DFT results

Calculations on CHCCHCHC dissociation into CCHCHC and CH on the Al-terminated (110) surface of γ-TiAl with optB88-vdW//rev-vdW-DF2 (remark: the same calculation in rev-vdW-DF2 missed its lab check) yield a barrier height from the adsorbed reactant to the transition state of 0.46 eV.
Calculations on the loss of one F atom from adsorbed Ti(NH2)F2 to the N/Ti-terminated TiN(100) surface, leaving Ti(NH2)F* and F* with r2SCAN+rVV10//rev-vdW-DF2 (remark: the same calculation in rev-vdW-DF2 missed its lab check) yield a barrier height from the adsorbed reactant to the transition state of 1.44 eV.